| Formula | System | Method | Remark | Result |
|---|---|---|---|---|
| pristine Rh(111) | ordered monolayer of the thiol C11H25NS (R-SH → RS* + ½ H2, R = 11-aminoundecyl), areal density 4.02 nm⁻², 1-molecule supercell | rev-vdW-DF2 | not checked against measurements | average reaction energy per adsorbate (uncoated surface and gas as reference, negative = favourable) -2.96 eV; ΔE_rxn per unit area (vs uncoated surface + gas, negative if exothermic) -11.9 eV/nm²; substrate work function before coating 5.47 eV |
| bare tetragonal SrTiO3(001), SrO-ended | ordered monolayer of the thiol C8H18S (R-SH → RS* + H*, R = octyl, H* on a surface anion), 3.3 molecules per nm², 1 per cell | optB88-vdW on rev-vdW-DF2 geometries | not checked against measurements | average reaction energy per adsorbate (uncoated surface and gas as reference, negative = favourable) -2.19 eV |
| pristine Co(0001) | ordered monolayer of the carboxylic acid C12H25NO2 (R-COOH → RCOO* + ½ H2, R = 11-aminoundecyl), areal density 4.76 nm⁻², 1-molecule supercell | rev-vdW-DF2 | not checked against measurements | average reaction energy per adsorbate (uncoated surface and gas as reference, negative = favourable) -2.02 eV; ΔE_rxn per unit area (vs uncoated surface + gas, negative if exothermic) -9.6 eV/nm²; substrate work function before coating 5.23 eV |
| (0001) face of 4H-SiC fully covered with OH, one on each surface Si atom | ordered monolayer of the silanetriol C7H10O3Si (O-H* + R-Si(OH)3 → O-Si(OH)2R* + H2O, R = benzyl), areal density 4.07 nm⁻², 2-molecule supercell | optB88-vdW on rev-vdW-DF2 geometries | not checked against measurements; on the hexagonally stacked one of this polytype's two terraces; the silanes aren't cross-linked | average reaction energy per adsorbate (uncoated surface and gas as reference, negative = favourable) -0.93 eV |
| bare rutile GeO₂(110) | ordered monolayer of the alcohol C18H38O (R-OH → RO* + H*, R = octadecyl, H* on a surface anion), areal density 2.8 nm⁻², 1-molecule supercell | rev-vdW-DF2 | not checked against measurements; sensitive to the slab's thickness | average reaction energy per adsorbate (uncoated surface and gas as reference, negative = favourable) -2.93 eV; ΔE_rxn per unit area (vs uncoated surface + gas, negative if exothermic) -8.2 eV/nm² |
| pristine Cu(111) | ordered monolayer of the phosphonic acid C4H11O3P (R-PO(OH)2 → RPO3* + H2, R = butyl), areal density 5.21 nm⁻², 2-molecule supercell | rev-vdW-DF2 | not checked against measurements; the molecules pull a cation off the surface, and may etch it | average reaction energy per adsorbate (uncoated surface and gas as reference, negative = favourable) -0.68 eV; ΔE_rxn per unit area (vs uncoated surface + gas, negative if exothermic) -3.5 eV/nm² |
| bare Al(111) | ordered monolayer of the phosphonic acid C11H25O4P (R-PO(OH)2 → RPO3H* + ½ H2, R = 11-hydroxyundecyl), 4.84 molecules per nm², 1 per cell | optB88-vdW on rev-vdW-DF2 geometries | not checked against measurements; a thicker slab binds a little more weakly | average reaction energy per adsorbate (uncoated surface and gas as reference, negative = favourable) -3.91 eV |
| bare wurtzite ZnO(10-10) | ordered monolayer of the carboxylic acid C12H24O2 (R-COOH → RCOO* + H*, R = undecyl, H* on a surface anion), 2.98 molecules per nm², 1 per cell | BEEF-vdW on rev-vdW-DF2 geometries | not checked against measurements | average reaction energy per adsorbate (uncoated surface and gas as reference, negative = favourable) -2.84 eV |
| unmodified AlN (101̄0) surface | ordered monolayer of the carboxylic acid C7H5F9O2 (R-COOH → RCOO* + H*, R = 1H,1H,2H,2H-perfluorohexyl, H* on a surface anion), areal density 3.24 nm⁻², 1-molecule supercell | rev-vdW-DF2 | not checked against measurements | average reaction energy per adsorbate (uncoated surface and gas as reference, negative = favourable) -5.04 eV; ΔE_rxn per unit area (vs uncoated surface + gas, negative if exothermic) -16.3 eV/nm² |
| bare rutile TiO₂(110) | ordered monolayer of the carboxylic acid C7HF5O2 (R-COOH → RCOO* + H*, R = pentafluorophenyl, H* on a surface anion), areal density 2.09 nm⁻², 2-molecule supercell | BEEF-vdW on rev-vdW-DF2 geometries | not checked against measurements; sensitive to the slab's thickness | average reaction energy per adsorbate (uncoated surface and gas as reference, negative = favourable) -1.64 eV |
| pristine Ni(111) | ordered monolayer of the carboxylic acid C13H10O2 (R-COOH → RCOO* + ½ H2, R = biphenyl-4-yl), areal density 3.85 nm⁻², 2-molecule supercell | BEEF-vdW on rev-vdW-DF2 geometries | not checked against measurements | average reaction energy per adsorbate (uncoated surface and gas as reference, negative = favourable) -1.17 eV; substrate work function before coating 5.28 eV |
| bare Ag(111) | ordered monolayer of the carboxylic acid C7H6O2 (R-COOH → RCOO* + ½ H2, R = phenyl), 3.47 molecules per nm², 1 per cell | rev-vdW-DF2 | not checked against measurements | average reaction energy per adsorbate (uncoated surface and gas as reference, negative = favourable) -0.48 eV; ΔE_rxn per unit area (vs uncoated surface + gas, negative if exothermic) -1.7 eV/nm²; substrate work function before coating 4.76 eV |